Computed values

AuSrSi (space group P3m1), neutral V_Au defect, 54-atom simulation cell by r²SCAN -> mean outward relaxation of the nearest neighbours around the defect 0.129 angstrom, maximum change in position of a host atom 0.129 angstrom
AlPt6Mg (space group P4/mmm), neutral V_Pt defect (next to 4 Mg and 8 Pt), 32-atom simulation cell by r²SCAN -> mean outward relaxation of the nearest neighbours around the defect -0.037 angstrom, maximum change in position of a host atom 0.104 angstrom
Nb5ZrN6 (space group R32), neutral V_N defect, 48-atom simulation cell by r²SCAN -> mean outward relaxation of the nearest neighbours around the defect 0.009 angstrom, maximum change in position of a host atom 0.049 angstrom
Sn3Rh2RuMg3 (space group P-62m), neutral Sn_Mg defect, 27-atom simulation cell by r²SCAN -> mean outward relaxation of the nearest neighbours around the defect 0.007 angstrom, maximum change in position of a host atom 0.106 angstrom